[DFT (PBE)] CdMnS2 (R3m), (11-20) surface, 4.1 Å film (remark: not the ground state): magnetization M = 1.2 μB/atom
[r2SCAN meta-GGA] Ni2Fe (P2/m), (001) surface plane, film thickness 12.1 Å: magnetization M = 1.5 μB/atom
[DFT-LDA] ThCr2Si2-type Co2BaAs2, (101) surface plane, film thickness 3.8 Å: magnetization M = 0.3 μB/atom
[DFT-LDA] CuInSnO4 (Imma): magnetization M = 0.0 μB/atom
[DFT-LDA] Ni (Fm-3m), (001) surface plane, film thickness 10.6 Å (remark: doubtful): magnetization M = 0.7 μB/atom
[HSE06 hybrid DFT] NbVO4 (I-4m2): magnetization M = 0.3 μB/atom
[DFT (PBEsol)] CuNiCo (Imm2), (100) surface plane, film thickness 3.7 Å: magnetization M = 0.9 μB/atom
[DFT (PBEsol)] FeCoB2 (Pmc21), (010) surface, 3.9 Å film: magnetization M = 0.8 μB/atom
[DFT (PBEsol)] ZnMnF2Cl2 (Cmmm), (100) surface plane, film thickness 10.2 Å: magnetization M = 0.8 μB/atom
[DFT (PBEsol)] L12 Ni3Mn: magnetization M = 1.1 μB/atom [expt.: saturation moment per atom 1.02 μB (Cu3Au type (L1_2))]
[DFT (PBEsol)] Ni2Mn, slab cut parallel to the (110) plane, ~8 Å thick, outermost Ni replaced by Fe: magnetization M = 2.4 μB/atom
[PBE+D3(BJ)] GeCr2SiTe6 (R3), atomically thin sheet, 2L: magnetization M = 0.6 μB/atom
[DFT (PBEsol)] TaVTe5Se3 (P1): magnetization M = 0.1 μB/atom
[PBE+D3] Cu2CeSiGe (I4mm): magnetization M = 0.1 μB/atom
[MS2] Sn2VS2Se4 (C2/m): magnetization M = 0.1 μB/atom
[DFT (PBEsol)] L21 Co2CrSi, (110) surface plane, film thickness 7.9 Å: magnetization M = 0.6 μB/atom
[DFT (PBE)] AlNiCoRu (F-43m): magnetization M = 0.5 μB/atom
[DFT (PBE)] NiCoBaAs2 (I-4m2): magnetization M = 0.3 μB/atom
[DFT (PBE)] Co (Fm-3m), (111) surface, 16.0 Å film: magnetization M = 1.6 μB/atom
[DFT (PBEsol)] NiCoMn2 (P4/mmm), (110) surface plane, film thickness 8.1 Å: magnetization M = 2.1 μB/atom
[rSCAN] hexagonal perovskite NiRbCl3: magnetization M = 0.4 μB/atom
[PBE+D2] VSeTe (P-3m1): magnetization M = 0.3 μB/atom
[DFT (PBE)] CrGeTe2 (P-3m1), (10-10) surface plane, film thickness 7.2 Å: magnetization M = 1.0 μB/atom
[PBE+D3(BJ)] VTiTe4 (P2/m), atomically thin sheet, 1L: magnetization M = 0.2 μB/atom